Calculated properties

crystal; case; method; remark; quadrupole coupling C_Q of ²H [MHz]; field-gradient asymmetry η
a-InGaZnO₄ at a low density of 5.24 g/cm³; "H atom (neighbours Ga at 1.62 Å (which has 3 O), In at 2.31 Å (5 O); nearest O at 2.78 and 2.79 Å) at an O vacancy holding one H (charge -1; as H on metal; the missing O was bonded to 2 In and 1 Ga; nearest metals Ga at 1.8 Å, In at 2.2 Å, In at 2.5 Å, Ga at 3.2 Å and In at 3.5 Å)"; HSE06 on r2SCAN geometries; "such values missed their lab check, which had only other elements; a learned potential made the glass; metals trap two of the electrons, and in HSE06 such forms are almost never as stable as charge +1; includes a lasting rearrangement of the glass"; 0.066; 0.06